Simulation summary

Calculations on an O atom (bonded to 2 In and 2 Zn; 2.86 Å from the defect) at an O vacancy holding two H (charge 0; as two H on metals; the missing O was bonded to 2 Ga and 1 Zn; nearest metals Zn at 1.8 Å, Ga at 2.0 Å, Ga at 2.2 Å, In at 3.6 Å and Zn at 3.7 Å) in a-InGaZnO4 model prepared by cooling at 270 K/ps with LAK on r2SCAN geometries (remark: such values missed their lab check; a learned potential made the glass; includes a lasting rearrangement of the glass) yield an electric quadrupole coupling constant C_Q of the O-17 nucleus of -2.69 MHz.